According to rev-vdW-DF2, TaNbCN [P-6] has a density of states within about 0.4 eV of the Fermi level of 0.374 states/eV per atom.